Calculated properties

Q: What does DFT-r2SCAN give for Ba2CuTe3 in C2/m?
A: The density is 5.07 g/cm³, the energy above competing phases is 106 meV/atom and the cohesive energy is 3.80 eV/atom.